Computed values

[r²SCAN] Rh4Ni8Co in C2/m, monoclinic: normalized volume derivative of the magnetic moment, (V/M)(dM/dV) = 0.94, B = 223 GPa
[r²SCAN] CuZrVS4 in Imma: normalized volume derivative of the magnetic moment, (V/M)(dM/dV) = 0.52, B = 90.8 GPa
[r²SCAN] Mn2RuAl in F-43m: normalized volume derivative of the magnetic moment, (V/M)(dM/dV) = 0.65, B = 146 GPa
[r²SCAN+rVV10] Ba8AgN2 in C2/m: normalized volume derivative of the magnetic moment, (V/M)(dM/dV) = -0.23, B = 7.2 GPa